## Ba2RuO3 (#71)
r²SCAN+rVV10 results
theoretical electronic band gap: 0.37 eV